Calculated properties

When zinc gallium sulfide (ZnGa2S4) [P-42m] is calculated with r²SCAN, the energy spacing of the two uppermost valence bands is 0.00 eV.
When Eu2 O2 Te1 [I4/mmm] is calculated with HSE06, the calculated electronic band gap is 0.00 eV.
When C4 Y8 Zn1 [C2/m] is calculated with r²SCAN, the dNN(Y–C) is 2.46 Å and the dNN(Y–Zn) is 3.49 Å.
When ordered In0.5Al0.5F2 [C2/m] is calculated with r²SCAN + SOC, the spin splitting of the valence band is 0.00 meV, the coefficient α of the SOC-induced valence-band spin splitting is 0.00 eV Å, the magnitude of the conduction-band spin splitting is 0.00 meV and the spin-splitting parameter α of the conduction band is 0.00 eV Å.
When In3 Nb12 Ti1 [Pmmm] is calculated with r²SCAN, the resistivity × MFP, worst axis is 15.8 ×10⁻¹⁶ Ω m².
When Cu2CdSiSe4 [I-42m] is calculated with r²SCAN, the shear modulus G is 26.1 GPa, the Young's modulus is 69.4 GPa, the Poisson's ratio is 0.33, the crystallographic density Dx is 5.41 g cm⁻³, the incompressibility K is 67.2 GPa and the Ranganathan–Ostoja-Starzewski anisotropy index is 0.86.
When ordered Na0.5Li0.5TlF4 [P2/m] is calculated with r²SCAN shifted to the HSE06 gap, the n(0) is 1.62, the electronic dielectric constant is 2.63, the index of refraction at 589 nm is 1.65, the long-wavelength refractive-index anisotropy is 0.024, the birefringence Δn at 589 nm is 0.026 and the constringence is 34.
We ran r²SCAN on Na4AuPu3S8 [C2/m] and found that its magnitude of the Au spin magnetic moment with spin-orbit coupling is 0.19 μB and its total ms (with SOC) is 13.02 μB per formula unit.
We ran r²SCAN+rVV10 on C6H14Cl2CuN6O4 [P21/c] and found that its mean Bader charge on copper atoms is 1.09 e, its mean Bader charge on carbon atoms is 1.31 e, its mean Bader charge on oxygen atoms is -1.25 e, its mean Bader charge on nitrogen atoms is -1.32 e, its mean Bader charge on hydrogen atoms is 0.37 e and its mean Bader charge on chlorine atoms is -0.64 e.
We ran r²SCAN on As1 Ir1 Sn1 [P21/c] and found that its mean imaginary part of the interband dielectric function from 800 to 2500 nm is 30.
We ran HSE06 on C2 Fr1 O6 Sc1 [C2/c] and found that its calculated direct band gap is 5.68 eV, its calculated band gap with SOC is 5.37 eV and its calculated spin-orbit-corrected direct band-gap energy is 5.68 eV.
When Cl8 Cs1 Np1 Pb2 [P-1] is calculated with r²SCAN+U, the Vzz at the Cs nucleus is -8.10 ×10²¹ V/m², the EFG asymmetry parameter η at the Cs site is 0.35, the unsigned quadrupole coupling constant (QCC) of Cs is 0.672 MHz, the frequency of the uppermost Cs NQR line is 0.142 MHz, the Vzz at the Pb nucleus is -14.7 ×10²¹ V/m² and the EFG asymmetry parameter η at the Pb site is 0.39.